r²SCAN+rVV10 run on 4H-SiC(0001̄) that is otherwise covered with H, reaction C2H4(g) → C2H4* (addition to dangling bonds; one C atom bonds to the bare site) at a bare C atom, H* on an C next to the site, 0.98 nm² cell finished: R(C-C) in the transition-state geometry, new bond = 2.32 Å, ν_i(TS), lower bound = 260 cm^-1